Calculated properties

Calculations on a surface Mo atom (bonded to 10 Mo, and to Cl and Hf of the adsorbate; level with the adsorbate-free surface's top heavy atom; one of 2 alike) beside intact adsorbed HfCp2Cl2 on adsorbate-free Mo(110) (0.89 nm⁻² coverage) with r²SCAN on r²SCAN+rVV10 geometries (remark: at best metastable, as a reacted form is lower) yield an atoms-in-molecules (AIM) charge on Mo in the ground state of 0.03 e and a net Bader charge of the core-ionized molybdenum atom, core-hole charge included of -0.42 e.